## amorphous In-Ga-Zn oxide (In:Ga:Zn = 4:1:1), O atom (bonded to 2 In and 1 Ga; 2.93 Å from the defect) at an O vacancy (charge 0; the missing O was bonded to 3 In and 1 Ga; nearest metals Ga at 1.5 Å, In at 1.8 Å, In at 2.3 Å, In at 2.8 Å and In at 3.8 Å)
LAK on r²SCAN geometries results
remark: such values missed their lab check; a learned potential made the glass
¹⁷O quadrupolar coupling constant C_Q: 5.00 MHz

## α-cristobalite SiO2(101) surface with 4.9 single silanol groups per nm², F atom (bonded to Al; accepting an H bond from O; one of 2 alike) of intact adsorbed AlF3, surface coverage 0.61 nm⁻²
HSE06 ΔSCF on r²SCAN+rVV10 geometries results
remark: its lab check passed, but had no case like this
F 1s core ionization energy (relative to the vacuum level of the surface with no adsorbate, calibrated using one experimental peak): 691.46 eV

## amorphous In-Ga-Zn oxide (In:Ga:Zn = 1:4:1), O atom (bonded to 1 In and 2 Ga; 2.65 Å from the defect) at an O vacancy holding two H (charge +2; as one H on metal and a hydroxyl; the missing O was bonded to 3 Ga; nearest metals Ga at 1.8 Å, Ga at 2.4 Å, Ga at 2.8 Å, Ga at 2.9 Å and Ga at 3.1 Å)
HSE06 on r²SCAN geometries results
remark: such values missed their lab check; a learned potential made the glass
¹⁷O quadrupolar coupling constant C_Q: 5.55 MHz

## bare NiSi(010), in the setting Pnma, whose b is the shortest axis, C atom (in C2H5S; bonded to 3 H and C) of reacted EtSH (split into C2H5S (on Si) and H (on Si)), coverage 0.89 per nm²
r²SCAN+rVV10 results
remark: the thin slab distorts; the surface is metastable, as it has a lower form; other products may be lower
C-H bond distance: 1.09 Å
bonded C–C distance: 1.51 Å
vertical distance above the highest heavy atom of the adsorbate-free surface: 3.5 Å

## aqueous reaction H2O2 + H14Si9 (SMILES [SiH2]1[SiH]2[SiH2][SiH]3[SiH2][SiH]1[SiH2][SiH]3[SiH2]2) → H2O + H14OSi9 (SMILES O1[SiH2][SiH]2[SiH2][SiH]3[SiH2][SiH]1[SiH]([SiH2]2)[SiH2]3), 1 M undissociated species in pure water, implicit solvent only
ωB97M-V/C-PCM//B3LYP-D4 results
remark: checked against only a few measurements
change in Gibbs energy on reaction at 25 °C: -473.8 kJ mol⁻¹

## Cu substituting for W in amorphous WN, unweighted average over sites
PBEsol on r²SCAN geometries results
remark: not checked against measurements; a learned potential made the glass; some hops differ from the host atom's; only 2 sites gave a value; sites were chosen for an easy hop of the host's atom
defect-pair binding energy with a neighbouring V_W (positive: attractive, negative: repulsive): 0.00 eV

## amorphous HfO2 with 6.7 OH per nm², reaction O-H* + Hf(MeCp)2Me(OMe) → O-Hf(MeCp)2Me* + MeOH (Hf(MeCp)2Me(OMe) = methoxo(methyl)bis(methylcyclopentadienyl)hafnium) at a full inhibitor layer of aniline (bound by aniline + OH* → C6H6N* + H2O; 4.2 per nm²), 1.19 nm² cell, gas at 10 Pa
transition-state theory on rev-vdW-DF2//r²SCAN+rVV10 results
remark: not checked against measurements; a surface atom is drawn up, over an unknown barrier; from a constrained structure, not a true saddle; one patch of a glass that a learned potential made; with estimated vibrations
base-10 logarithm of the unimolecular rate constant from the adsorbed state in s⁻¹ at 250 °C: -23.5

## 4H-SiC with SiO2 films on its polar faces (model 3), C atom (bonded to 4 Si at 1.88 Å; 6.4 Å into the 4H-SiC from the interface at the Si face (0001) of 4H-SiC) in a stack
HSE06 ΔSCF results
remark: atoms' shifts narrowly missed their lab check; one small model of the interface
C 1s BE shift (reference: mean peak position inside the 4H-SiC): -0.02 eV

## gaseous Ir(MeCp)(CO)2, name: dicarbonyl(methylcyclopentadienyl)iridium
ωB97M-V without VV10//ωB97X-D3(BJ) results
dipole moment: 3.87 D

## gas-phase dissociative ionization e⁻ + GaBr3(OMe2) → GaBr2(OMe2)⁺ + Br + 2 e⁻
r²SCAN-D4//ωB97X-D3(BJ) results
remark: not checked against measurements
thermodynamic threshold (T = 0 K): 10.30 eV

## pristine Cu(111), surface Cu atom (bonded to 9 Cu, and to Mo of the adsorbate; 0.1 Å below the adsorbate-free surface's top heavy atom) beside intact adsorbed MoOCl4, surface coverage 1.14 nm⁻²
r²SCAN+rVV10 results
remark: at best metastable, as a reacted form is lower
minimum Cu–Cu bond length: 2.40 Å
largest bond length d(Cu–Cu): 2.55 Å
Cu–Mo(ads) bond length: 3.08 Å

## a-TiO2 with an OH site density of 4.1 sites/nm², reaction SiMe2(NMe2)2 → SiMe2(NMe2)* + NMe2* (SiMe2(NMe2)2 = bis(dimethylamino)dimethylsilane), 1.46 nm² surface unit cell
HSE06-D3(BJ)//r²SCAN+rVV10 results
remark: r2SCAN+rVV10 missed its lab check on barriers; a lower path may exist; one patch of a glass that a learned potential made
activation barrier from the adsorbed state: 0.96 eV
apparent barrier (transition state vs. separated reactants): -0.36 eV

## BaAg2As2 [I4/mmm], r2SCAN structure
HSE06 results
G/A (ballistic) across (001): 0.153 ×10¹⁵ S/m²
G/A (ballistic) across (100): 0.107 ×10¹⁵ S/m²
G/A (ballistic) across (110): 0.116 ×10¹⁵ S/m²
G/A (ballistic) across (101): 0.114 ×10¹⁵ S/m²
G/A (ballistic) across (111): 0.118 ×10¹⁵ S/m²

## dissociation of adsorbed Mo(OH)Cl4 into adsorbed MoOCl4 and H on Mo(110)
harmonic transition-state theory on rev-vdW-DF2 results
remark: this method missed its lab check on barriers; further bonds break past the saddle
log10 of the forward rate coefficient in s⁻¹ at 200 °C: 6.5
log10 of the forward rate coefficient in s⁻¹ at 300 °C: 7.7
log10 of the forward rate coefficient in s⁻¹ at 400 °C: 8.6
log10 of the reverse rate constant in s⁻¹ at 300 °C, per site at unit coverages: -2.2

## amorphous CaMgSi2O6 network, reaction Ca-O + H2O → Ca-OH + H-O of one molecule with one Ca-O bond, min. found across such bonds
PBE0-D3(BJ) on r²SCAN+rVV10 geometries results
remark: the same calculation in r2SCAN+rVV10 missed its lab check on reaction energies; a learned potential made the glass; the search is unsure in glasses with a metal
reaction energy relative to the gas-phase molecule and the pristine glass (negative = exothermic): -1.07 eV

## [In(CH4N2O)(H2O)5]3+ cation in aqueous media, octahedral, singlet, ligand bound by 1 carbonyl O; ligand, in any protonation state: urea
ωB97M-V/SMD//B3LYP-D4 with no outer waters results
In partial atomic charge (IAO): 1.74 e
intrinsic atomic orbital charge on the urea ligand: 0.26 e
average intrinsic atomic orbital (IAO) charge per coordinated water molecule: 0.20 e
max q_IAO(H): 0.451 e

## gaseous Ru(O2CH)⁺, triplet, cation of: (formato)ruthenium
ωB97M-V//ωB97X-D3(BJ) results
electronic energy of the S = 2 state relative to the S = 1 state: 0.33 eV

## gas-phase reaction [Mo(OMe)5]2 → 2 Mo(OMe)5
r²SCAN-D4//PBE0-D3(BJ) results
remark: not checked against measurements; a ground state's spin is unsure
dissociation enthalpy at 298 K: 133.2 kJ mol⁻¹

## B1 magnesia, Fe atom occupying a Mg lattice site, lowest-energy structure taken separately for each charge
DD-r²SCAN results
remark: not checked against measurements
(-/0) CTL above the VBM: 7.54 eV
pressure coefficient of ε(0/-1) − EV: 18 meV/GPa
d[EC − ε(0/-1)]/dP: 46 meV/GPa

## cyclo[CH2CH2CH2CH2CH] in the adsorbed state on the silicon-terminated (10-11) facet of the hexagonal polymorph of MoSi2
optB88-vdW//rev-vdW-DF2 results
remark: the same calculation in rev-vdW-DF2 missed its lab check
formation energy with CH4(g) and H2(g) as reference states: 3.10 eV

## the reaction SiN(CH3)2* → N(CH3)2* + Si* on W(110)
RPBE//rev-vdW-DF2 results
forward activation barrier from the adsorbed reactant: 0.92 eV

## gaseous Ru(chd)(CO)2⁺, doublet, cation of: dicarbonyl(1,3-cyclohexadiene)ruthenium
ωB97X-D3(BJ) results
length of the shortest bond between central Ru and ligand C: 1.946 Å
largest Ru–C separation between centre and ligand: 2.302 Å
∠C–Ru–C: 93 °
C-Ru-chd angle: 133 degrees

## HfO2 with the monoclinic P21/c structure, Cd acceptors on 9.38% of the cation sublattice, O-site vacancies (4.69%) providing charge compensation, no applied stress, one SQS realization with cell contents Hf29Cd3O61
HSE06 results
remark: not checked against measurements
average high-frequency dielectric constant ε∞: 4.18

## reaction 3/4 [Al(N(CH3)2)3]2(g) + IrCl(CO)3(g) → IrAl(s) + 1/2 Al(N(CH3)2)Cl2(g) + 4 CH3NCH2(g) + 3 CO(g) + 2 H2(g)
optB88-vdW//rev-vdW-DF2 results
remark: this method missed its lab check, putting depositions too far uphill
reaction energy without zero-point or thermal corrections: 6.43 eV
Gibbs reaction energy at 200 °C, all gases at 1 bar each: -0.05 eV
Gibbs reaction energy at 300 °C, all gases at 1 bar each: -1.22 eV
Gibbs reaction energy at 400 °C, all gases at 1 bar each: -2.37 eV